Formula; Symmetry; Case; Method; Result
Zn8Al8BiAs7S8; Cm; -; r²SCANh; formation energy -0.78 eV/atom
Hf4ZrC5; I4/m; -; DFT (r2SCAN); "density 11.40 g/cm³; energy above competing phases 3 meV/atom; cohesive energy 7.99 eV/atom; states at Fermi level 0.12 per eV per atom"
NaYAgScO4; P21/m; -; DFT (r2SCAN); "density 4.92 g/cm³; energy above competing phases 37 meV/atom; cohesive energy 5.69 eV/atom"
TlGaO2; Ima2; (110) surface; DFT (r2SCAN); surface energy 0.61 J/m2